Calculated properties

At the MS1 level, IrCuAl$_2$ (No. 225) shows a formation energy of -0.65 eV/atom.